{"formula": "B3 Fe1 Mo3", "sg": "No. 63", "xc": "DFT (r2SCAN)", "mean Bader basin volume (Mo) [Å³]": 12.5, "mean Bader basin volume (Fe) [Å³]": 9.9, "mean Bader basin volume (B) [Å³]": 8.2}
{"formula": "O6 Sc1 Ta1 Yb2", "sg": "No. 14", "xc": "DFT (r2SCAN)", "mean Bader basin volume (Yb) [Å³]": 13.7, "mean Bader basin volume (Sc) [Å³]": 8.3, "mean Bader basin volume (Ta) [Å³]": 9.2, "mean Bader basin volume (O) [Å³]": 12.8}
{"formula": "Al1 Cu3 Y2", "sg": "No. 194", "xc": "DFT (r2SCAN)", "mean Bader basin volume (Y) [Å³]": 16.1, "mean Bader basin volume (Cu) [Å³]": 19.2, "mean Bader basin volume (Al) [Å³]": 15.3}
{"formula": "B2 O6 Sr1 Zr1", "sg": "No. 148", "xc": "DFT (r2SCAN)", "mean Bader basin volume (Sr) [Å³]": 17.2, "mean Bader basin volume (Zr) [Å³]": 10.0, "mean Bader basin volume (B) [Å³]": 1.6, "mean Bader basin volume (O) [Å³]": 15.4}
{"formula": "Ta1 Te6 Zr2", "sg": "No. 12", "xc": "r2SCAN+rVV10", "mean Bader basin volume (Zr) [Å³]": 14.9, "mean Bader basin volume (Ta) [Å³]": 16.2, "mean Bader basin volume (Te) [Å³]": 36.7}
{"formula": "Au1 Ba6 Pd1 Pt1", "sg": "No. 163", "xc": "DFT (r2SCAN)", "mean Bader basin volume (Ba) [Å³]": 43.4, "mean Bader basin volume (Pd) [Å³]": 45.5, "mean Bader basin volume (Pt) [Å³]": 46.5, "mean Bader basin volume (Au) [Å³]": 55.2}
{"formula": "La1 P2 Ru1", "sg": "No. 11", "xc": "DFT (r2SCAN)", "mean Bader basin volume (La) [Å³]": 21.6, "mean Bader basin volume (Ru) [Å³]": 16.2, "mean Bader basin volume (P) [Å³]": 21.3}
{"formula": "MnFeP4O12", "sg": "C2/c", "xc": "r2SCAN+U", "mean Bader basin volume (Mn) [Å³]": 10.0, "mean Bader basin volume (Fe) [Å³]": 9.4, "mean Bader basin volume (P) [Å³]": 2.8, "mean Bader basin volume (O) [Å³]": 15.8}